First-principles data

Crystal & Case & Method & Remark & Mean length of the stretching bonds [Å] & Cartesian force constant between the bond's two atoms (along the bond) [eV/Å²] & Share of the named motion in the band [%] \\
\hline
amorphous SiO2 with 4.1 OH per nm² & band of the Si-O stretch of O bonded to Hf and Si (one mode per cell) at the reacting site after the step O-H* + Hf(NEtMe)4 → O-Hf(NEtMe)3* + HNEtMe, 1.5 nm² cell & r²SCAN+rVV10 & one small patch, and a learned potential made the glass; the product may have lower forms & 1.594 & 28.5 & 35 \\